DFT results

| compound | space group | system | observed | method | remark | result |
|---|---|---|---|---|---|---|
| SnTlSe3 | P-31m | - | - | r2SCAN+rVV10 | doubtful: it includes the strain energy of another functional's geometry | E_f -0.24 eV/atom |
| thortveitite (scandium disilicate) | C2/m | -1.5% biaxial strain in the (100) plane | - | DD-RSH-CAM | - | theoretical smallest direct gap 8.885 eV |
| zinc-blende MgSe | F-43m | - | band gap = 4.05 eV (zinc blende, 300 K) | TASK | - | theoretical smallest direct gap 5.005 eV |
| W3Ti2C2N3 | P-6m2 | - | - | HSE06 | - | mean atomic volume 10.0 Å³ per atom |
| CoNbSi | P-62m | - | - | MACE-MPA-0 (machine-learned potential) | - | min. optical phonon freq. at Γ (imag. as negative) 116.0 cm⁻¹ |
| Ca2SrS3 | P-3m1 | - | - | r2SCAN | - | effective mass of electrons 0.42 m_0 |
| Nb3Ti | Fm-3m | on the lattice of TiW3 | - | PBEsol | - | electronic density of states near the Fermi level (within about 0.2 eV) 1.620 states/eV per atom; average vF 4.489 10⁵ m/s |
| PbAgSeI | R3m | - | - | r2SCAN | doubtful | harmonic average of the effective mass of holes over crystal directions 0.438 m_0 |
| ordered In0.5Ga0.5S | R3m | - | - | rVV10 | - | E_f -0.66 eV/atom |
| ZnNaKS2 | C2/c | - | - | HSE06 | - | min. optical phonon freq. at Γ (imag. as negative) 49.35 cm⁻¹ |
| ordered Mg0.5Zn0.5Se | Pmn21 | - | - | r2SCAN | - | crystal density 4.064 g/cc; average nearest-neighbour interatomic distance 2.485 Å; lattice constant a 4.136 Å; b 7.196 Å; unit cell dimension c 6.798 Å; Se-site bond length averaged over the 4 nearest neighbours 2.517 Å |
| Ti4GeC2Sb | P-6m2 | - | - | r2SCAN | - | ρab (phonon-limited, 300 K) 18.84 μΩ cm; ρph(300 K) along c 53.12 μΩ cm; electron-phonon coupling parameter 0.465; average distance an electron travels between collisions at 300 K 4.946 nm |
| silver aluminium sulfide (AgAlS2) | P3m1 | -1.6% biaxial strain in the (11-20) plane | unstrained AgAlS2 (chalcopyrite, I-42d): band gap = 3.13 eV | HSE12 | - | theoretical band gap Eg 3.11 eV |
| YPdAuAg | I-4m2 | - | - | GAM | - | electronic density of states near the Fermi level (within about 0.2 eV) 0.532 states/eV per atom; average vF 4.496 10⁵ m/s; free-carrier plasma energy averaged over all directions 4.498 eV; ab-plane unscreened plasma frequency 4.753 eV; c-axis Drude plasma frequency 3.938 eV; directionally averaged resistivity–mean free path product 14.25 10⁻¹⁶ Ω m² |
| AlGa5P6 | P3m1 | - | - | SG4 | - | ε∞ (isotropic average) 10.29; direction-averaged n(0) 3.208; optical birefringence (extraordinary minus ordinary) -0.016 |
| LaCoP | I41md | -0.8% biaxial strain in the (001) plane | - | PET-OMat-S (machine-learned potential) | without LO-TO splitting | top zone-centre optical mode 314 cm⁻¹ |
| ScHf2NbO8 | I-4 | - | - | HSE06 | - | mean atomic volume 10.9 Å³ per atom |
| AgPd2W | P4/mmm | +1.5% biaxial strain in the (001) plane, other dimensions held | - | r2SCAN | - | min. optical phonon freq. at Γ (imag. as negative) 82.62 cm⁻¹ |
| SrTiO3 | R3c | - | SrTiO3 (perovskite): band gap = 3.2 eV (n-type anode, band-gap light photon energy) | evGW0@r2SCAN | - | theoretical band gap Eg 4.08 eV |
| CdPbSTe | Cm | - | - | r2SCAN | - | harmonic average of the effective mass of holes over crystal directions 0.443 m_0 |
| HgSrF4 | P4/mmm | on the lattice of CaHgF4 | - | PBEsol | - | theoretical band gap Eg 2.49 eV |
| Cd3HgMg2S3Te3 | P31m | - | - | rMGGAC | - | effective mass of electrons 0.21 m_0 |
| Ti4WMo3C4 | R3m | - | - | PET-MAD-S 1.6 (machine-learned potential) | doubtful: the cell is unstable against strain in DFT | arithmetic mean of the Voigt and Reuss shear moduli 90.25 GPa; Young's modulus E in the Hill approximation 237.8 GPa; elastic modulus C11 364.0 GPa; elastic modulus C12 158.5 GPa; elastic modulus C13 133.2 GPa; elastic modulus C33 377.6 GPa |
| Cu2Zr3 | I4/mmm | - | - | rVV10 | - | electronic density of states near the Fermi level (within about 0.2 eV) 0.822 states/eV per atom |
| Fe4HfSi3 | P4/mmm | -2% biaxial strain in the (001) plane | - | SCAN | - | total energy per atom referenced to zero strain 18.20 meV per atom; mean biaxial stress (tension positive) -10.72 GPa |
| Ti3S2Se4 | P-3m1 | - | - | rev-vdW-DF2 | - | mean atomic volume 20.7 Å³ per atom |
| Al5N2P2As | R3m | -3% uniaxial strain along [1-100] | - | HSE03 | - | electronic density of states near the Fermi level (within about 0.2 eV) 0.030 states/eV per atom; total energy per atom referenced to zero strain 6.311 meV per atom; applied uniaxial stress (σ > 0 for tension) -4.167 GPa |
| Zn3Au2Sr2Si3 | C2 | - | - | optPBE-vdW | - | E_f -0.35 eV/atom |
| MoTiN2 | I41/amd | - | - | MS1 | - | E_f -0.87 eV/atom |
| PbZnCu2S4 | I-42m | - | - | PBEsol | - | electronic density of states near the Fermi level (within about 0.2 eV) 0.287 states/eV per atom; arithmetic mean of the Voigt and Reuss shear moduli 24.53 GPa; Young's modulus E in the Hill approximation 66.17 GPa; elastic modulus C11 93.29 GPa; elastic modulus C12 61.82 GPa; elastic modulus C13 63.66 GPa |
| Ru5Ge | P2/m | +2% uniaxial strain along [010], other dimensions held | - | r2SCAN | - | min. optical phonon freq. at Γ (imag. as negative) 32.50 cm⁻¹ |
| Nb4N5 | I4/m | -0.75% uniaxial strain along [100] | - | v2-sregTM | - | electronic density of states near the Fermi level (within about 0.2 eV) 0.210 states/eV per atom |